Computed values

HSE gives Bi2K3Na3 [P3m1] an atomic volume of 37.7 Å3/atom.

HSE predicts that V(C)× (next to 3 Ta and 3 Ti) in Al2C4Ta5Ti [P-3m1] (48-atom cell, from the pure elements) (remark: doubtful: it includes the strain energy of another functional's geometry) has a formation energy of 1.95 eV.

r²SCAN predicts that MnPd14Au [P4/mmm] has an a-axis lattice constant of 5.527 angstrom and a length of lattice vector c of 7.903 angstrom.

HSEsol gives v(I)× (next to 2 Mg and 1 V) in a sheet of I4MgV (36-atom cell) a valence band maximum below the vacuum level of 4.31 eV.

r²SCAN predicts that a (100)-oriented IrLaPtSi2 surface [P4/nmm] (8.4 Å film) has an electron work function of 4.17 eV.

PBEsol+D3(BJ) gives Ge4K2Rb5SrZn4 [Cm] (far pair) (remark: doubtful: it includes the strain energy of another functional's geometry) a pair association energy (negative favors association) of -0.049 eV.

GGA-PBEsol predicts that La2RhSe [R-3m] has a density of states N(E) averaged over approximately E_F ± 0.4 eV of 0.517 states/eV per atom.

vdW-DF-C09 predicts that AgBrCl2ILiTl2 [Pmm2] has a m_h* (harmonic average over directions) of 0.444 m_0.

rev-vdW-DF2 predicts that a (001)-oriented Br4I2K2Ti surface [C2/m] (18.7 Å film) has a valence band maximum below the vacuum level of 6.13 eV.

GGA-PBEsol gives Ni(Al) in pseudobrookite-type Al2O5Ti (1 in 12) (remark: doubtful) a theoretical widest DOS gap near the Fermi level E_F of 0.860 eV.

GGA-PBEsol predicts that ScGeSe [P4/nmm] has a bulk modulus of 86 GPa.

r2SCAN+SOC predicts that Pd(Pt) (next to 6 Bi) in Bi3Pt2Te [P-3] (1 in 12) (remark: doubtful) has a density of states N(E) averaged over approximately E_F ± 0.4 eV of 0.465 states/eV per atom.

GGA-PBEsol gives an atomically thin sheet of O6Pt2Sn [C2/m] (1 layer) (remark: doubtful: it includes the strain energy of another functional's geometry) a formation energy per atom of -0.81 eV atom⁻¹.

GGA-PBEsol gives CCaRu [P4/nmm] an atomic volume of 18.5 Å3/atom.

HSE12 gives a (100)-oriented Al3Au3La surface [Pmmn] (8.8 Å film) a theoretical band gap E_g of 0.00 eV.

r²SCAN gives P substituting for As in Sc2Pt8As [P4/mmm] (1 in 4) a ΔE_sub of -0.60 eV.

GAM gives O6Pb2SnTi [P4/mmm] an electron band mass of 0.32 m_0.

BLYP predicts that AuIn4Rh [P4/mmm] has a density of states N(E) averaged over approximately E_F ± 0.2 eV of 0.473 states/eV per atom.

GGA-PBEsol predicts that V(B)× (site 3 of 3) in B2Cr [P63/mmc] (48-atom cell, B-rich) has a formation energy of 3.10 eV.

r²SCAN gives Zn(Al) in Al2TaTi [P4/mmm] (1 in 16) a density of states N(E) averaged over approximately E_F ± 0.4 eV of 0.564 states/eV per atom.

r²SCAN predicts that a (001)-oriented NaO4S surface [P-1] (17.3 Å film) has a valence band maximum below the vacuum level of 7.67 eV.

LDA predicts that Ge(Fe)× in FeGe3Mn2 [Cmmm] (36-atom cell) has a density of states N(E) averaged over approximately E_F ± 0.4 eV of 0.597 states/eV per atom, a degree of spin polarisation around E_F of -18.16 %, a cell spin magnetic moment of 30.82 μB and a maximum local spin moment of 2.235 μB.

GGA-PBEsol gives a (010)-oriented Pd3Ti2 surface [Cmcm] (4.7 Å film) a density of states N(E) averaged over approximately E_F ± 0.4 eV of 1.009 states/eV per atom.

MACE-MPA-0 (machine-learned potential) predicts that CoMnRhSi [F-43m] has a longitudinal sound speed in the polycrystalline material of 6.034 km s⁻¹, a polycrystalline transverse sound velocity of 2.903 km s⁻¹ and an elastic Debye temperature θ_D of 419.9 K.